We ran ωB97X-D3(BJ) on the gas-phase reaction CoCp(CO) + Si(NH2)4 → CoH(NHSi(NH2)3)Cp(CO) (second reactant: a molecular model of an amino group; surface modeled: silicon nitride) and found that its activation entropy at 298 K and 1 bar (from separated reactants, triplet path) is -155.8 J/(mol K) and its zero-point contribution to the activation enthalpy (from separated reactants, triplet path) is -12.5 kJ/mol.
We ran ωB97X-D3(BJ) on the gas-phase protolysis SiCl4 + N2H4 → SiCl3NHNH2 + HCl and found that its activation entropy at 298 K and 1 bar (from separated reactants, singlet path) is -154.3 J/(mol K) and its zero-point contribution to the activation enthalpy (from separated reactants, singlet path) is 3.2 kJ/mol.